DFT results

| formula | symmetry | functional | remark | energy of mixing ΔE_mix (reference states: ScAl3N4 and ScB3N4, both in space group Pm) [meV/atom] |
|---|---|---|---|---|
| AlB2N4Sc | #6 | PBEsol | doubtful: the cell and its end members may not have kept one structure | 105.7 |